Simulation summary

CsPH₂Cl₈ (P1̄, no. 2) / r2SCAN+rVV10 / EFG tensor eigenvalue V_zz for H: 2.21 ×10²¹ V/m² / EFG asymmetry parameter η at the H site: 0.01 / magnitude of e²qQ/h at the H site: 0.153 MHz / max. NQR freq. (H): 0.115 MHz
CuAu4Zn2Ge (R-3m) / r²SCAN / ε_2^inter(3 eV): 9.7 / ε_2^inter(5 eV): 4.6